{"compound": "RbBeSb", "space_group": "I4/mmm", "method": "r²SCAN", "formation energy from the elements [eV/atom]": -0.11}